First-principles data

crystal	space group	functional	result
orthorhombic Al₃TiZr₄	Pmma	r2SCAN meta-GGA	magnetic moment per atom 0.0 μB per atom
triclinic Sn₂CeCsCl₈	P1̄	HSE06 hybrid DFT	maximum absolute site-projected moment within Ce spheres 0.98 μB
monoclinic YbNaP₂O₇	P2₁/c	r2SCAN shifted to the HSE06 gap	index of refraction along c at a wavelength of 589 nm 1.53; n_b(589 nm) 1.54; n(589 nm) for E ⊥ bc 1.54
SrCuZn2Ga	Imm2	r2SCAN meta-GGA	heat of formation -0.3 eV per atom